Calculations on Si(111) bearing one H per top Si atom, following adsorption of 5.2 HCl per nm² (surface area of 1.15 nm² per cell) with r2SCAN+rVV10 (remark: a rebuilt layer, which a real surface needn't reach; from a provisional projection) yield a mean ICOHP per H–Si bond, added H with 1 Si neighbours of -6.11 eV and a mean H-Si bond order (ICOBI) for added H bonded to 1 Si of 0.93.